Crystal & Space group & Theory & Remark & Formation energy [eV/atom] \\
\hline
trigonal Mg$_{6}$Pt$_{2}$Ag & P-3m1, #164 & WC & doubtful: it includes the strain energy of another functional's geometry & -0.48 \\
SrCa5HfO8 & Immm & MACE-MPA-0 (machine-learned potential) & - & -3.21 \\
tetragonal Y$_{2}$Sc$_{2}$In$_{2}$O & I4/mmm, #139 & GGA-PBEsol & - & -1.29 \\
tetragonal ZrPt$_{4}$Au$_{4}$ & I4/mmm, #139 & r²SCAN & - & -0.36 \\